Relaxed structures from a DFT study of these cases:
- tricarbonyl(trimethylenemethane)ruthenium adsorbed on hydroxylated hexagonal La2O3(0001), with 10.0 OH per nm²
- the reaction Ru(tmm)(CO)3 → RuC7H6O3* (in which the surface's O-H bond parts; Ru(tmm)(CO)3 = tricarbonyl(trimethylenemethane)ruthenium) on hydroxylated hexagonal La2O3(0001), with 10.0 OH per nm²
- the reaction O-H* + Ru(tmm)(CO)3 → O-Ru(CO)3(tmm·H)* (Ru(tmm)(CO)3 = tricarbonyl(trimethylenemethane)ruthenium) on hydroxylated hexagonal La2O3(0001), with 10.0 OH per nm²
- the reaction Ru(tmm)(CO)3 → Ru(tmm)(CO)2* + CO (Ru(tmm)(CO)3 = tricarbonyl(trimethylenemethane)ruthenium) on hydroxylated hexagonal La2O3(0001), with 10.0 OH per nm²

They can include metastable forms and reference structures, such as a clean host or a free molecule. Learned potentials proposed many of the starting structures, and made any amorphous part.

A slab (C7H18La36O63Ru), relaxed in r2SCAN+rVV10 with the first 45 atoms held:
125
Lattice="11.7859 0 0 -5.893 10.2069 0 0 0 32.5" pbc="T T F"
O 1.963 1.134 6
O 5.892 1.134 6
O 9.82 1.134 6
O -0.001 4.536 6
O 3.927 4.536 6
O 7.856 4.536 6
O -1.966 7.938 6
O 1.963 7.938 6
O 5.892 7.938 6
La -0.001 2.267 6.603
La 3.928 2.267 6.603
La 7.856 2.267 6.603
La -1.965 5.67 6.603
La 1.963 5.67 6.603
La 5.892 5.67 6.603
La -3.93 9.072 6.603
La -0.001 9.072 6.603
La 3.928 9.072 6.603
O 3.926 0 8.106
O 7.855 0 8.106
O 11.784 0 8.106
O 1.962 3.402 8.106
O 5.891 3.402 8.106
O 9.82 3.402 8.106
O -0.002 6.805 8.106
O 3.926 6.805 8.106
O 7.855 6.805 8.106
La 1.96 1.131 9.585
La 5.888 1.131 9.585
La 9.817 1.131 9.585
La -0.005 4.533 9.585
La 3.924 4.533 9.585
La 7.853 4.533 9.585
La -1.969 7.936 9.585
La 1.96 7.936 9.585
La 5.888 7.936 9.585
O -0.004 2.265 10.241
O 3.924 2.265 10.241
O 7.853 2.265 10.241
O -1.968 5.668 10.241
O 1.96 5.668 10.241
O 5.889 5.668 10.241
O -3.933 9.07 10.241
O -0.004 9.07 10.241
O 3.924 9.07 10.241
O 5.881 1.05 12.011
O 1.891 1.158 12.039
O 9.889 1.181 12.044
O 5.885 7.934 11.963
O 3.973 4.567 12.107
O 7.782 4.575 12.084
O -1.917 7.881 12.123
O 1.94 7.906 12.131
O -0.001 4.559 12.252
La 3.907 2.209 12.678
La 7.854 2.223 12.689
La -2.061 5.63 12.747
La 2.043 5.646 12.749
La 5.884 5.781 12.733
La -3.968 9.077 12.746
La 0 9.075 12.656
La 3.988 9.115 12.749
La -0.001 2.246 12.802
O 5.848 2.78 14.208
O 6.006 9.87 14.228
O 2.486 3.171 14.329
O -4.042 7.148 14.314
O 4.044 7.268 14.307
O 3.63 0.136 14.414
O 8.144 0.263 14.406
O 9.18 3.263 14.35
H 5.884 3.648 14.682
O 0.047 8.678 14.99
O 1.735 5.797 15.138
O -1.657 5.861 15.116
O 5.851 5.197 15.242
O -0.095 2.367 15.343
La 1.932 1.296 15.714
La 5.884 7.819 15.734
La 5.904 0.778 15.766
La 8.068 4.739 15.817
La 9.637 1.431 15.868
La 3.687 4.574 15.85
La -2.002 8.025 15.89
La 2.099 7.99 15.896
La 0 4.639 16.175
O 4.159 2.25 16.704
O 7.411 2.504 16.73
O 4.267 9.392 16.737
O -4.122 9.395 16.87
O 3.896 6.572 17.246
O -3.841 6.699 17.338
O 0.079 6.894 17.28
O 1.831 3.541 17.407
O -1.944 3.714 17.391
O 1.651 9.899 17.422
H -4.041 8.828 17.643
H 3.787 9.383 17.575
O -1.163 9.653 17.568
H 4.125 2.241 17.665
H 7.504 2.253 17.655
H 0.909 9.753 18.025
H -1.922 10.092 17.963
H -0.045 7.39 18.094
H 3.87 6.702 18.198
H 2.051 3.524 18.341
H 9.668 3.601 18.328
H -3.715 6.474 18.264
O -0.423 1.284 18.463
C 0.291 1.05 19.325
H -4.648 8.303 19.539
O 3.953 2.054 19.864
H -2.897 8.591 20.038
C 2.994 1.52 20.198
C -3.951 8.739 20.247
Ru 1.419 0.643 20.818
H 5.3 8.84 21.04
C -4.39 8.918 21.594
C 6.015 9.267 21.732
C 0.81 2.09 21.907
H -2.429 9.517 22.3
C -3.495 9.647 22.438
O 0.432 2.935 22.58
H 5.636 9.525 22.712
H -3.819 9.913 23.436

A slab (C7H18La36O63Ru), relaxed in r2SCAN+rVV10 with the first 45 atoms held:
125
Lattice="11.7859 0 0 -5.893 10.2069 0 0 0 32.5" pbc="T T F"
O 1.963 1.134 6
O 5.892 1.134 6
O 9.82 1.134 6
O -0.001 4.536 6
O 3.927 4.536 6
O 7.856 4.536 6
O -1.966 7.938 6
O 1.963 7.938 6
O 5.892 7.938 6
La -0.001 2.267 6.603
La 3.928 2.267 6.603
La 7.856 2.267 6.603
La -1.965 5.67 6.603
La 1.963 5.67 6.603
La 5.892 5.67 6.603
La -3.93 9.072 6.603
La -0.001 9.072 6.603
La 3.928 9.072 6.603
O 3.926 0 8.106
O 7.855 0 8.106
O 11.784 0 8.106
O 1.962 3.402 8.106
O 5.891 3.402 8.106
O 9.82 3.402 8.106
O -0.002 6.805 8.106
O 3.926 6.805 8.106
O 7.855 6.805 8.106
La 1.96 1.131 9.585
La 5.888 1.131 9.585
La 9.817 1.131 9.585
La -0.005 4.533 9.585
La 3.924 4.533 9.585
La 7.853 4.533 9.585
La -1.969 7.936 9.585
La 1.96 7.936 9.585
La 5.888 7.936 9.585
O -0.004 2.265 10.241
O 3.924 2.265 10.241
O 7.853 2.265 10.241
O -1.968 5.668 10.241
O 1.96 5.668 10.241
O 5.889 5.668 10.241
O -3.933 9.07 10.241
O -0.004 9.07 10.241
O 3.924 9.07 10.241
O 5.872 1.014 12.023
O 1.895 1.176 12.036
O 9.893 1.188 12.044
O 5.883 7.955 11.963
O 3.973 4.57 12.104
O 7.767 4.568 12.07
O -1.899 7.877 12.148
O 1.949 7.899 12.15
O 0.002 4.554 12.22
La 3.91 2.215 12.676
La 7.842 2.212 12.683
La -2.064 5.607 12.735
La 5.885 5.791 12.725
La -3.962 9.1 12.724
La 0.013 9.051 12.694
La 3.986 9.131 12.733
La -0.005 2.258 12.813
La 2.031 5.621 12.767
O 5.847 2.732 14.209
O 2.509 3.182 14.321
O 9.113 3.246 14.349
O -4.03 7.166 14.278
O 4.075 7.359 14.337
O -5.688 9.943 14.258
O 3.626 0.075 14.442
O 8.129 0.231 14.391
H 5.867 3.62 14.652
O -1.651 5.837 15.067
O 0.046 8.599 15.117
O 5.82 5.169 15.167
O 1.75 5.805 15.15
O -0.135 2.478 15.348
La 5.91 0.77 15.747
La 1.851 1.33 15.699
La 8.034 4.726 15.821
La 5.91 7.825 15.754
La -2.132 7.993 15.77
La 9.597 1.466 15.907
La 3.684 4.548 15.902
La 2.213 8.02 15.885
La -0.011 4.73 16.289
O 4.14 2.195 16.683
O 7.311 2.565 16.729
O 4.604 9.578 16.851
O -3.806 9.56 17.12
O 4.03 6.659 17.159
O 7.748 6.719 17.167
O 1.785 10.056 17.246
O 1.828 3.504 17.378
O -1.96 3.607 17.374
H 4.071 2.089 17.638
H 7.428 2.375 17.666
O -1.046 6.765 17.67
H 4.211 9.409 17.715
O -1.262 9.817 17.73
O 1.135 6.805 17.841
H -2.256 9.838 17.772
H -4.184 9.194 17.927
H 3.776 6.723 18.086
H -3.781 6.858 18.085
H 1.614 10.058 18.194
H 1.964 3.406 18.324
H -2.144 3.724 18.311
C 0 7.045 18.386
H -0.934 9.234 18.447
O -3.176 8.125 19.956
O 6.871 0.185 20.247
H 0.038 4.762 20.153
H 2.119 6.015 20.21
C -2.044 7.952 20.16
C 0.482 9.342 20.304
Ru -0.219 7.607 20.375
C -0.368 5.433 20.905
C 1.709 6.644 20.992
H -1.312 5.134 21.345
H 2.408 7.297 21.502
C 0.554 6.188 21.704
C -0.028 7.113 22.614
H -0.973 6.869 23.082
H 0.617 7.793 23.156

A slab (C7H18La36O63Ru), relaxed in r2SCAN+rVV10 with the first 45 atoms held:
125
Lattice="11.7859 0 0 -5.893 10.2069 0 0 0 32.5" pbc="T T F"
O 1.963 1.134 6
O 5.892 1.134 6
O 9.82 1.134 6
O -0.001 4.536 6
O 3.927 4.536 6
O 7.856 4.536 6
O -1.966 7.938 6
O 1.963 7.938 6
O 5.892 7.938 6
La -0.001 2.267 6.603
La 3.928 2.267 6.603
La 7.856 2.267 6.603
La -1.965 5.67 6.603
La 1.963 5.67 6.603
La 5.892 5.67 6.603
La -3.93 9.072 6.603
La -0.001 9.072 6.603
La 3.928 9.072 6.603
O 3.926 0 8.106
O 7.855 0 8.106
O 11.784 0 8.106
O 1.962 3.402 8.106
O 5.891 3.402 8.106
O 9.82 3.402 8.106
O -0.002 6.805 8.106
O 3.926 6.805 8.106
O 7.855 6.805 8.106
La 1.96 1.131 9.585
La 5.888 1.131 9.585
La 9.817 1.131 9.585
La -0.005 4.533 9.585
La 3.924 4.533 9.585
La 7.853 4.533 9.585
La -1.969 7.936 9.585
La 1.96 7.936 9.585
La 5.888 7.936 9.585
O -0.004 2.265 10.241
O 3.924 2.265 10.241
O 7.853 2.265 10.241
O -1.968 5.668 10.241
O 1.96 5.668 10.241
O 5.889 5.668 10.241
O -3.933 9.07 10.241
O -0.004 9.07 10.241
O 3.924 9.07 10.241
O 5.882 1.044 12.013
O 1.893 1.165 12.042
O 9.888 1.18 12.045
O 5.887 7.936 11.962
O 3.98 4.57 12.1
O 7.782 4.574 12.08
O -1.923 7.881 12.122
O 1.938 7.898 12.131
O -0.006 4.566 12.264
La 3.913 2.216 12.678
La 7.85 2.223 12.68
La 5.888 5.786 12.737
La -3.968 9.081 12.749
La -0.002 9.065 12.657
La 3.986 9.109 12.745
La -0.001 2.25 12.789
La -2.071 5.634 12.762
La 2.047 5.638 12.754
O 5.864 2.769 14.208
O 5.989 9.876 14.24
O 2.513 3.2 14.331
O 9.176 3.256 14.344
O -4.05 7.169 14.308
O 4.046 7.274 14.318
O 3.631 0.154 14.413
O 8.142 0.219 14.395
H 5.876 3.645 14.672
O 0.022 8.654 14.993
O -1.7 5.839 15.146
O 1.729 5.806 15.141
O 5.853 5.184 15.231
O -0.076 2.378 15.319
La 5.895 0.761 15.742
La 1.95 1.319 15.71
La 5.896 7.832 15.746
La 9.666 1.404 15.818
La 3.693 4.598 15.877
La 8.049 4.688 15.853
La -2.02 8.003 15.935
La 2.101 7.999 15.882
La -0.006 4.637 16.164
O 4.175 2.252 16.694
O 7.441 2.438 16.723
O 4.33 9.453 16.812
O -4.098 9.404 16.868
O 3.875 6.632 17.231
O 7.915 6.657 17.306
O 0.045 6.881 17.287
O -1.889 3.589 17.396
O 1.857 3.572 17.392
O 1.626 9.87 17.426
H 7.55 2.099 17.618
H 3.822 9.378 17.629
O -1.156 9.664 17.578
H 4.112 2.208 17.652
H -4.12 9.033 17.754
H 0.844 9.673 17.963
H -1.93 10.091 17.956
H -0.04 7.322 18.136
H 3.9 6.736 18.186
H 1.912 3.47 18.345
H 9.656 3.55 18.324
H 7.879 6.572 18.262
O 5.76 4.445 18.558
C 5.395 3.717 19.364
O 2.417 1.171 19.578
H 7.09 1.1 19.668
C 3.324 1.727 20.008
H -0.154 10.141 20.06
C 6.267 0.843 20.323
Ru 4.867 2.544 20.782
H 7.657 2.919 21.261
C 6.275 1.298 21.675
C 3.948 3.879 21.802
C 6.82 2.607 21.874
H 4.552 0.105 22.229
C 5.082 1.03 22.417
O 3.415 4.665 22.439
H 6.759 3.055 22.858
H 4.979 1.446 23.411

A slab (C7H18La36O63Ru), relaxed in r2SCAN+rVV10 with the first 45 atoms held:
125
Lattice="11.7859 0 0 -5.893 10.2069 0 0 0 32.5" pbc="T T F"
O 1.963 1.134 6
O 5.892 1.134 6
O 9.82 1.134 6
O -0.001 4.536 6
O 3.927 4.536 6
O 7.856 4.536 6
O -1.966 7.938 6
O 1.963 7.938 6
O 5.892 7.938 6
La -0.001 2.267 6.603
La 3.928 2.267 6.603
La 7.856 2.267 6.603
La -1.965 5.67 6.603
La 1.963 5.67 6.603
La 5.892 5.67 6.603
La -3.93 9.072 6.603
La -0.001 9.072 6.603
La 3.928 9.072 6.603
O 3.926 0 8.106
O 7.855 0 8.106
O 11.784 0 8.106
O 1.962 3.402 8.106
O 5.891 3.402 8.106
O 9.82 3.402 8.106
O -0.002 6.805 8.106
O 3.926 6.805 8.106
O 7.855 6.805 8.106
La 1.96 1.131 9.585
La 5.888 1.131 9.585
La 9.817 1.131 9.585
La -0.005 4.533 9.585
La 3.924 4.533 9.585
La 7.853 4.533 9.585
La -1.969 7.936 9.585
La 1.96 7.936 9.585
La 5.888 7.936 9.585
O -0.004 2.265 10.241
O 3.924 2.265 10.241
O 7.853 2.265 10.241
O -1.968 5.668 10.241
O 1.96 5.668 10.241
O 5.889 5.668 10.241
O -3.933 9.07 10.241
O -0.004 9.07 10.241
O 3.924 9.07 10.241
O 5.891 1.043 12.011
O 1.892 1.17 12.047
O 9.885 1.174 12.044
O 5.89 7.936 11.959
O 3.988 4.569 12.09
O 7.79 4.574 12.087
O -1.934 7.887 12.126
O 1.926 7.892 12.13
O -0.009 4.569 12.263
La 3.923 2.214 12.678
La 7.856 2.222 12.682
La 5.888 5.786 12.736
La -0.007 9.066 12.661
La 3.976 9.098 12.743
La -0.005 2.252 12.784
La -2.069 5.637 12.77
La 2.053 5.635 12.75
La -3.978 9.091 12.752
O 5.883 2.764 14.214
O 5.901 9.862 14.242
O 2.562 3.22 14.33
O 9.198 3.239 14.347
O -4.052 7.223 14.321
O 4.041 7.217 14.294
O 3.635 0.177 14.414
O 8.146 0.191 14.397
H 5.89 3.641 14.674
O 0.001 8.652 14.999
O 1.707 5.808 15.136
O 5.885 5.185 15.232
O -1.727 5.832 15.16
O -0.029 2.378 15.293
La 2.009 1.365 15.745
La 5.885 7.839 15.735
La 5.91 0.76 15.757
La 9.728 1.364 15.777
La 3.703 4.64 15.848
La 8.058 4.646 15.887
La -2.053 8.01 15.935
La 2.072 7.99 15.88
La -0.016 4.632 16.168
O 4.243 2.32 16.716
O 7.512 2.374 16.726
O -4.156 9.419 16.847
O 4.265 9.399 16.857
O 1.84 3.508 17.328
O 3.85 6.587 17.281
O 7.91 6.659 17.294
O 0.063 6.864 17.301
O -1.853 3.557 17.401
O 1.608 9.824 17.458
H 7.602 2.018 17.617
H 3.648 9.446 17.603
O -1.193 9.693 17.55
H 4.184 2.223 17.671
H -4.142 9.086 17.749
H 0.834 9.653 18.015
H 3.995 7.043 18.113
H -0.035 7.327 18.138
H -1.887 10.091 18.082
H 2.165 3.532 18.231
H 9.649 3.438 18.31
H 7.877 6.581 18.251
O 5.896 4.453 18.59
H 2.341 5.837 19.236
C 5.079 4.214 19.356
O 2.764 1.153 19.798
H 1.152 4.583 19.855
C 2.066 5.142 20.022
C 3.161 2.169 20.151
Ru 3.8 3.871 20.744
H 4.085 6.713 20.79
C 2.486 5.366 21.366
C 3.771 5.974 21.517
C 5.087 3.185 21.979
H 1.312 3.714 22.137
C 2.217 4.292 22.273
H 4.187 6.078 22.512
O 5.836 2.792 22.75
H 2.597 4.353 23.285

A slab (H12La36O60), relaxed in r2SCAN+rVV10 with the first 45 atoms held:
108
Lattice="11.7859 0 0 -5.893 10.2069 0 0 0 32.5" pbc="T T F"
O 1.963 1.134 6
O 5.891 1.134 6
O 9.82 1.134 6
O -0.001 4.536 6
O 3.927 4.536 6
O 7.856 4.536 6
O -1.966 7.938 6
O 1.963 7.938 6
O 5.891 7.938 6
La -0.001 2.267 6.603
La 3.928 2.267 6.603
La 7.856 2.267 6.603
La -1.965 5.67 6.603
La 1.963 5.67 6.603
La 5.892 5.67 6.603
La -3.93 9.072 6.603
La -0.001 9.072 6.603
La 3.928 9.072 6.603
O 3.926 0 8.106
O 7.855 0 8.106
O 11.784 0 8.106
O 1.962 3.402 8.106
O 5.891 3.402 8.106
O 9.82 3.402 8.106
O -0.002 6.805 8.106
O 3.926 6.805 8.106
O 7.855 6.805 8.106
La 1.96 1.131 9.585
La 5.888 1.131 9.585
La 9.817 1.131 9.585
La -0.005 4.533 9.585
La 3.924 4.533 9.585
La 7.853 4.533 9.585
La -1.969 7.936 9.585
La 1.96 7.936 9.585
La 5.888 7.936 9.585
O -0.004 2.265 10.241
O 3.924 2.265 10.241
O 7.853 2.265 10.241
O -1.968 5.668 10.241
O 1.96 5.668 10.241
O 5.889 5.668 10.241
O -3.933 9.07 10.241
O -0.004 9.07 10.241
O 3.924 9.07 10.241
O 5.897 1.045 12.013
O 1.892 1.179 12.045
O 9.883 1.164 12.04
O 5.897 7.935 11.963
O 4.003 4.572 12.078
O 7.805 4.573 12.099
O -1.955 7.903 12.135
O 1.9 7.877 12.115
O -0.013 4.565 12.27
La 3.929 2.223 12.686
La 7.868 2.219 12.672
La 2.06 5.632 12.747
La 5.89 5.785 12.739
La -0.009 9.069 12.666
La 3.95 9.072 12.735
La -0.002 2.248 12.79
La -2.059 5.642 12.769
La -3.997 9.113 12.75
O 5.94 2.777 14.21
O 5.693 9.87 14.247
O 9.282 3.194 14.326
O 2.609 3.266 14.342
O 4.028 7.119 14.277
O -4.043 7.338 14.345
O 8.118 0.108 14.39
O 3.647 0.257 14.411
H 5.912 3.654 14.673
O -0.075 8.64 15.008
O 1.641 5.865 15.113
O 5.957 5.191 15.23
O -1.78 5.797 15.176
O 0.115 2.355 15.309
La 5.899 0.772 15.746
La 9.876 1.274 15.663
La 3.722 4.742 15.8
La 5.854 7.819 15.763
La 2.182 1.433 15.877
La 8.093 4.525 15.921
La -2.138 7.991 15.906
La 2.016 8.021 15.888
La -0.007 4.61 16.131
O 7.662 2.206 16.745
O 4.425 2.541 16.706
O -4.382 9.453 16.763
O 4.122 9.379 16.854
O 3.85 6.616 17.284
O 7.878 6.603 17.257
O -0.034 6.917 17.318
O -1.78 3.538 17.394
O 1.914 3.62 17.372
O -1.727 9.988 17.387
O 1.294 9.755 17.533
H 7.684 1.735 17.588
H 4.308 2.359 17.644
H -3.942 9.372 17.616
H 3.697 9.348 17.718
H 0.612 9.229 17.969
H 7.841 6.676 18.214
H 3.866 6.87 18.21
H 9.673 3.275 18.255
H 2.127 3.692 18.305
H -0.048 6.923 18.28
H -1.369 10.048 18.276

A slab (C6H18La36O62Ru), relaxed in r2SCAN+rVV10 with the first 45 atoms held:
123
Lattice="11.7859 0 0 -5.893 10.2069 0 0 0 32.5" pbc="T T F"
O 1.963 1.134 6
O 5.891 1.134 6
O 9.82 1.134 6
O -0.001 4.536 6
O 3.927 4.536 6
O 7.856 4.536 6
O -1.966 7.938 6
O 1.963 7.938 6
O 5.891 7.938 6
La -0.001 2.267 6.603
La 3.928 2.267 6.603
La 7.856 2.267 6.603
La -1.965 5.67 6.603
La 1.963 5.67 6.603
La 5.892 5.67 6.603
La -3.93 9.072 6.603
La -0.001 9.072 6.603
La 3.928 9.072 6.603
O 3.926 0 8.106
O 7.855 0 8.106
O 11.784 0 8.106
O 1.962 3.402 8.106
O 5.891 3.402 8.106
O 9.82 3.402 8.106
O -0.002 6.805 8.106
O 3.926 6.805 8.106
O 7.855 6.805 8.106
La 1.96 1.131 9.585
La 5.888 1.131 9.585
La 9.817 1.131 9.585
La -0.005 4.533 9.585
La 3.924 4.533 9.585
La 7.853 4.533 9.585
La -1.969 7.936 9.585
La 1.96 7.936 9.585
La 5.888 7.936 9.585
O -0.004 2.265 10.241
O 3.924 2.265 10.241
O 7.853 2.265 10.241
O -1.968 5.668 10.241
O 1.96 5.668 10.241
O 5.889 5.668 10.241
O -3.933 9.07 10.241
O -0.004 9.07 10.241
O 3.924 9.07 10.241
O 5.904 1.054 12.012
O 1.891 1.165 12.04
O 9.89 1.161 12.037
O 5.888 7.937 11.955
O 3.994 4.552 12.074
O 7.805 4.57 12.122
O -1.948 7.919 12.133
O 1.884 7.889 12.123
O -0.001 4.552 12.25
La 3.922 2.207 12.692
La 7.887 2.215 12.685
La 2.063 5.636 12.738
La -2.036 5.654 12.725
La 5.877 5.783 12.718
La -0.015 9.092 12.684
La 3.946 9.071 12.729
La 0.003 2.241 12.804
La -4.006 9.103 12.755
O 5.954 2.759 14.238
O 3.997 7.103 14.24
O 5.717 9.864 14.212
O 2.566 3.235 14.333
O 9.344 3.201 14.327
O -4.064 7.22 14.306
O 3.618 0.226 14.405
O 8.129 0.174 14.406
H 5.877 3.64 14.687
O -1.72 5.869 15.106
O 1.606 5.851 15.094
O -0.042 8.758 15.061
O 5.894 5.185 15.21
O 0.096 2.317 15.376
La 9.889 1.21 15.685
La 8.081 4.679 15.731
La 5.833 7.769 15.738
La 5.962 0.84 15.837
La 3.676 4.724 15.81
La 2.179 1.408 15.893
La -2.11 8.038 15.906
La 2 7.977 15.915
La -0.036 4.596 16.108
O 4.381 2.527 16.704
O 4.066 9.247 16.695
O -4.406 9.431 16.762
O 7.766 2.225 16.867
O 7.883 6.637 17.205
H 8.514 2.747 17.273
O 3.835 6.565 17.27
O -0.03 6.901 17.28
O 1.867 3.617 17.363
O -2 3.722 17.408
O -1.585 9.92 17.367
H 3.895 9.134 17.646
H 4.304 2.457 17.662
H -4.169 9.194 17.665
O 1.362 9.714 17.665
H 0.543 9.312 17.991
H 7.885 6.507 18.159
H 3.814 6.944 18.156
H -0.024 6.977 18.239
H 2.114 3.676 18.291
H -1.751 10.181 18.275
H -1.933 3.71 18.368
H 10.558 0.756 18.474
Ru 7.556 1.26 18.917
C 9.769 0.914 19.218
C 5.752 1.443 19.322
H 4.97 8.541 19.339
O 4.683 1.645 19.743
C 3.994 8.668 19.799
H 10.095 1.698 19.904
C 7.865 2.779 19.867
C 3.445 9.896 19.923
H 3.547 7.804 20.281
O 8.081 3.758 20.445
C 2.135 10.203 20.545
H 1.477 9.344 20.689
H 8.111 0.563 21.473

A slab (C7H18La36O63Ru), relaxed in r2SCAN+rVV10 with the first 45 atoms held:
125
Lattice="11.7859 0 0 -5.893 10.2069 0 0 0 32.5" pbc="T T F"
O 1.963 1.134 6
O 5.892 1.134 6
O 9.82 1.134 6
O -0.001 4.536 6
O 3.927 4.536 6
O 7.856 4.536 6
O -1.966 7.938 6
O 1.963 7.938 6
O 5.892 7.938 6
La -0.001 2.267 6.603
La 3.928 2.267 6.603
La 7.856 2.267 6.603
La -1.965 5.67 6.603
La 1.963 5.67 6.603
La 5.892 5.67 6.603
La -3.93 9.072 6.603
La -0.001 9.072 6.603
La 3.928 9.072 6.603
O 3.926 0 8.106
O 7.855 0 8.106
O 11.784 0 8.106
O 1.962 3.402 8.106
O 5.891 3.402 8.106
O 9.82 3.402 8.106
O -0.002 6.805 8.106
O 3.926 6.805 8.106
O 7.855 6.805 8.106
La 1.96 1.131 9.585
La 5.888 1.131 9.585
La 9.817 1.131 9.585
La -0.005 4.533 9.585
La 3.924 4.533 9.585
La 7.853 4.533 9.585
La -1.969 7.936 9.585
La 1.96 7.936 9.585
La 5.888 7.936 9.585
O -0.004 2.265 10.241
O 3.924 2.265 10.241
O 7.853 2.265 10.241
O -1.968 5.668 10.241
O 1.96 5.668 10.241
O 5.889 5.668 10.241
O -3.933 9.07 10.241
O -0.004 9.07 10.241
O 3.924 9.07 10.241
O 5.874 1.054 12.005
O 1.887 1.154 12.043
O 9.894 1.195 12.046
O 5.887 7.937 11.965
O 3.963 4.571 12.109
O 7.775 4.57 12.08
O -1.901 7.864 12.12
O 1.946 7.909 12.134
O 0.002 4.555 12.242
La 3.901 2.216 12.679
La 7.842 2.219 12.69
La 5.883 5.778 12.738
La -3.941 9.055 12.725
La -0.001 9.081 12.66
La 3.986 9.126 12.73
La 0.002 2.26 12.801
La -2.064 5.619 12.762
La 2.037 5.643 12.76
O 5.819 2.764 14.232
O 2.453 3.153 14.331
O -4.024 7.082 14.285
O 4.05 7.353 14.308
O -5.67 9.884 14.253
O 3.654 0.104 14.37
O 8.156 0.253 14.395
O 9.139 3.259 14.353
H 5.852 3.65 14.683
O 0.073 8.68 14.991
O -1.622 5.825 15.137
O 5.813 5.184 15.231
O 1.769 5.801 15.153
O -0.128 2.366 15.396
La 1.867 1.184 15.613
La 5.902 7.812 15.722
La 5.87 0.778 15.79
La 8.05 4.752 15.803
La 9.576 1.449 15.892
La 3.642 4.511 15.925
La -1.946 7.981 15.907
La 2.14 8.008 15.863
La 0.055 4.627 16.258
O 4.016 2.139 16.734
O 7.34 2.547 16.738
O 4.426 9.491 16.798
O -4.008 9.346 16.883
O 3.975 6.66 17.178
O 7.909 6.686 17.342
O 0.068 6.908 17.284
O -1.945 3.663 17.419
O 1.753 9.957 17.361
O 1.897 3.831 17.586
H -4.016 8.698 17.599
H 3.872 9.427 17.586
O -1.077 9.617 17.572
H 3.796 2.153 17.671
H 7.424 2.338 17.674
H -1.875 10.024 17.922
H -0.032 2.224 18.039
H 1.085 9.813 18.045
H 4.104 6.928 18.09
H -0.045 7.48 18.051
H 1.016 0.775 18.263
H 9.499 3.646 18.317
H 7.92 6.462 18.277
C 0.408 1.534 18.758
O 5.56 4.298 18.995
C 4.417 4.21 19.057
H -0.418 0.996 19.238
C 2.168 5.957 19.441
Ru 2.554 4.088 19.506
H 2.878 1.022 19.589
O 1.999 7.075 19.608
C 1.148 2.248 19.839
H -0.343 3.776 19.954
C 2.451 1.839 20.163
C 0.584 3.424 20.397
H 2.851 1.942 21.163
C 3.091 4.353 21.297
H 0.697 3.646 21.45
O 3.422 4.536 22.381

A slab (C7H18La36O63Ru), relaxed in r2SCAN+rVV10 with the first 45 atoms held:
125
Lattice="11.7859 0 0 -5.893 10.2069 0 0 0 32.5" pbc="T T F"
O 1.963 1.134 6
O 5.892 1.134 6
O 9.82 1.134 6
O -0.001 4.536 6
O 3.927 4.536 6
O 7.856 4.536 6
O -1.966 7.938 6
O 1.963 7.938 6
O 5.892 7.938 6
La -0.001 2.267 6.603
La 3.928 2.267 6.603
La 7.856 2.267 6.603
La -1.965 5.67 6.603
La 1.963 5.67 6.603
La 5.892 5.67 6.603
La -3.93 9.072 6.603
La -0.001 9.072 6.603
La 3.928 9.072 6.603
O 3.926 0 8.106
O 7.855 0 8.106
O 11.784 0 8.106
O 1.962 3.402 8.106
O 5.891 3.402 8.106
O 9.82 3.402 8.106
O -0.002 6.805 8.106
O 3.926 6.805 8.106
O 7.855 6.805 8.106
La 1.96 1.131 9.585
La 5.888 1.131 9.585
La 9.817 1.131 9.585
La -0.005 4.533 9.585
La 3.924 4.533 9.585
La 7.853 4.533 9.585
La -1.969 7.936 9.585
La 1.96 7.936 9.585
La 5.888 7.936 9.585
O -0.004 2.265 10.241
O 3.924 2.265 10.241
O 7.853 2.265 10.241
O -1.968 5.668 10.241
O 1.96 5.668 10.241
O 5.889 5.668 10.241
O -3.933 9.07 10.241
O -0.004 9.07 10.241
O 3.924 9.07 10.241
O 5.898 1.044 12.018
O 1.893 1.182 12.039
O 9.884 1.166 12.045
O 5.897 7.933 11.963
O 4.005 4.574 12.079
O 7.806 4.573 12.094
O -1.954 7.902 12.133
O 1.901 7.875 12.113
O -0.02 4.566 12.282
La 3.928 2.224 12.684
La 7.869 2.222 12.673
La 2.057 5.63 12.745
La 5.893 5.782 12.737
La -3.997 9.116 12.749
La -0.008 9.063 12.662
La 3.95 9.072 12.734
La 0.004 2.247 12.79
La -2.068 5.644 12.782
O 5.937 2.787 14.204
O 5.698 9.873 14.236
O 9.261 3.195 14.348
O 2.597 3.271 14.332
O 4.029 7.117 14.286
O -4.041 7.351 14.341
O 8.117 0.097 14.384
O 3.646 0.265 14.406
H 5.918 3.663 14.67
O -0.077 8.632 15.007
O 1.634 5.871 15.106
O 5.967 5.192 15.237
O -1.802 5.793 15.193
O 0.112 2.357 15.314
La 5.897 0.766 15.714
La 9.878 1.269 15.656
La 3.721 4.746 15.789
La 5.865 7.818 15.759
La 2.182 1.436 15.881
La -2.142 7.992 15.919
La 2.018 8.021 15.888
La 8.079 4.51 15.971
La -0.015 4.614 16.12
O 7.68 2.158 16.748
O 4.419 2.53 16.675
O 4.124 9.375 16.843
O -4.384 9.461 16.761
O 3.845 6.616 17.293
O 7.886 6.631 17.254
O -0.034 6.927 17.323
O -1.774 3.546 17.419
O 1.932 3.666 17.352
O -1.718 9.996 17.372
O 1.267 9.748 17.538
H 7.68 1.639 17.563
H 4.3 2.325 17.607
H -3.967 9.381 17.626
H 3.774 9.28 17.734
H 0.566 9.198 17.912
H 7.783 6.648 18.208
H 3.848 6.796 18.236
H -1.333 10.146 18.239
H 9.692 3.254 18.276
H 2.087 3.727 18.297
H -0.043 6.909 18.285
O 6.275 4.22 18.615
C 5.719 3.528 19.339
O 2.307 1.433 19.564
H 6.899 0.594 19.772
C 3.291 1.861 19.963
H -0.491 9.888 20.294
C 6.054 0.535 20.448
Ru 4.933 2.473 20.739
H 7.736 2.445 21.261
C 4.199 3.978 21.657
C 6.113 1.096 21.759
C 6.854 2.314 21.875
O 3.768 4.86 22.244
H 4.214 0.229 22.351
C 4.879 1.074 22.483
H 6.847 2.84 22.821
H 4.825 1.577 23.44
